DFT results

crystal & system & theory & remark & density of states at the Fermi level in cation plane 1 [per eV per cation] & density of states at the Fermi level in cation plane 2 [per eV per cation] & density of states at the Fermi level in cation plane 3 [per eV per cation] & density of states at the Fermi level in cation plane 4 [per eV per cation] & density of states at the Fermi level in cation plane 5 [per eV per cation] & density of states at the Fermi level in cation plane 6 [per eV per cation] \\
\hline
short-circuited Mo(110)/ZrO$_2$(001)/Mo(110) capacitor with a polar Pca2_1 film & 8 cation planes thick, bcc Mo strained to fit the film, abrupt single-domain model, polarization counted from cubic fluorite, with 1/2 O removed for each outermost cation at its top interface, polarized away from the top interface, planes counted from the interface that the polarization points away from & r2SCAN+rVV10 & not checked against measurements & 0.16 & 0.0092 & 0.00062 & 6.2e-05 & 5.1e-05 & 0.00059 \\
a shorted capacitor of wurtzite Al0.86B0.14N (0001) between Mo-ended MoN(0001) electrodes & 8 cation planes thick, ordered alloy with zigzag chains of the rarer cation, NiAs-type MoN strained to fit the film, single domain, planes counted from the interface that the polarization points away from & r2SCAN+rVV10 & not checked against measurements; the electrode is strained by up to 6.4%; an interface reacted & 0.014 & 0.0014 & 0.00015 & 2.1e-05 & 3.8e-05 & 0.00033 \\
shorted Al$_{0.86}$B$_{0.14}$N thin-film capacitor (wurtzite structure, (0001) orientation) with WN(0001) electrodes terminated by tungsten & 8 cation planes thick, ordered alloy with zigzag chains of the rarer cation, NiAs-type WN strained to fit the film, single domain, planes counted from the interface that the polarization points away from & r2SCAN+rVV10 & not checked against measurements; the electrode is strained by up to 5.5%; an interface reacted & 0.0071 & 0.00076 & 8.2e-05 & 1.5e-05 & 4.4e-05 & 0.00040 \\
shorted MIM capacitor with a wurtzite Al$_{0.67}$Sc$_{0.33}$N(0001) dielectric and Rh(111) electrodes & 8 cation planes thick, ordered alloy with zigzag chains of the rarer cation, fcc Rh strained to fit the film, abrupt single-domain model, polarized from bottom to top, with one N moved from the film's outermost layer into the electrode at the top interface, one per 83 Å², neutral cell, planes counted from the interface that the polarization points away from & r2SCAN+rVV10 & not checked against measurements & 0.031 & 0.0045 & 0.00048 & 0.00010 & 0.00015 & 0.00090 \\
shorted capacitor of wurtzite Al0.67Sc0.33N (0001) on Pt(111) and under Hf-ended HfN(111) & 8 cation planes thick, ordered alloy with zigzag chains of the rarer cation, fcc Pt and rock-salt HfN strained to fit the film, abrupt single-domain model, polarized away from the top interface, planes counted from the interface that the polarization points away from & r2SCAN+rVV10 & not checked against measurements & 0.053 & 0.0043 & 0.00054 & 7.4e-05 & 0.00026 & 0.00067 \\
wurtzite-phase AlN (0001) layer between two grounded Ru (0001) contacts & 8 cation planes thick, hcp Ru strained to fit the film, abrupt single-domain model, with 1 N added for each outermost cation at its top interface, polarized away from the top interface, planes counted from the interface that the polarization points away from & r2SCAN+rVV10 & not checked against measurements & 0.0066 & 0.0014 & 0.00013 & 2.5e-05 & 6.7e-05 & 0.00047 \\
shorted PbTiO$_3$ FeCAP (P4mm phase, (001) orientation) with RuO$_2$-terminated SrRuO$_3$(001) on both sides & 17 cation planes thick, ending in PbO, cubic perovskite SrRuO3 strained to fit the film, abrupt single-domain model, with Ca in place of all the outermost cations at its top interface, polarized toward the top interface, planes counted from the interface that the polarization points away from & r2SCAN+rVV10 & not checked against measurements & 0.044 & 0.015 & 0.0017 & 0.00050 & 3.8e-05 & 1.9e-05 \\
short-circuited W(110)/HfO$_2$(001)/W(110) capacitor with a polar Pca2_1 film & 8 cation planes thick, bcc W strained to fit the film, abrupt single-domain model, polarization counted from cubic fluorite, with 1/2 H added for each outermost cation at its top interface, polarized away from the top interface, planes counted from the interface that the polarization points away from & r2SCAN+rVV10 & not checked against measurements & 0.091 & 0.0054 & 0.00019 & 1.7e-05 & 5e-05 & 0.00066 \\
tetragonal PbZr$_{0.5}$Ti$_{0.5}$O$_3$(001) thin film (space group P4mm) with rhodium (001) top and bottom electrodes shorted together & 16 cation planes thick, ending in (Zr,Ti)O2 below and PbO above, ordered alloy, fcc Rh strained to fit the film, single domain, polarized toward the top interface, planes counted from the interface that the polarization points away from & r2SCAN+rVV10 & not checked against measurements; the electrode is strained by up to 6.0% & 0.068 & 0.0064 & 0.0018 & 0.00014 & 6.3e-05 & 5.3e-06 \\
shorted MIM capacitor with a wurtzite Al$_{0.86}$B$_{0.14}$N(0001) dielectric and Rh(111) electrodes & 8 cation planes thick, ordered alloy with zigzag chains of the rarer cation, fcc Rh strained to fit the film, abrupt single-domain model, planes counted from the interface that the polarization points away from & r2SCAN+rVV10 & not checked against measurements & 0.011 & 0.0014 & 0.00017 & 2.7e-05 & 6.5e-05 & 0.00044 \\
short-circuited Ru(0001)/HfO$_2$(111)/Ru(0001) capacitor with a polar Pca2_1 film & 6 cation planes thick, hcp Ru strained to fit the film, abrupt single-domain model, polarization counted from cubic fluorite, with 1/2 O added for each outermost cation at its top interface, polarized toward the top interface, planes counted from the interface that the polarization points away from & r2SCAN+rVV10 & not checked against measurements & 0.092 & 0.0045 & 0.00021 & 6.4e-05 & 0.0012 & 0.031 \\
short-circuited Mo(110)/Hf$_{0.5}$Zr$_{0.5}$O$_2$(001)/Mo(110) capacitor with a polar Pca2_1 film & 8 cation planes thick, ordered alloy, bcc Mo strained to fit the film, abrupt single-domain model, polarization counted from cubic fluorite, with Pt in place of the metal of the electrode's first plane at its top interface, polarized away from the top interface, planes counted from the interface that the polarization points away from & r2SCAN+rVV10 & not checked against measurements; an electrode reconstructed & 0.040 & 0.0027 & 0.00020 & 2.1e-05 & 4.2e-05 & 0.00055 \\